Computed values

DD-RSH-CAM predicts that La on Al's site in GaAl3P4 (P-43m) (an ordered alloy) (remark: this charge state isn't settled) has a distance from the La atom to its nearest neighbour, P (charge +1) of 2.73 Å, a displacement of the La atom from the lattice site (charge +1) of 0.58 Å, a distance from the La atom to its nearest neighbour, P (charge 0) of 2.76 Å and a displacement of the La atom from the lattice site (charge 0) of 0.08 Å.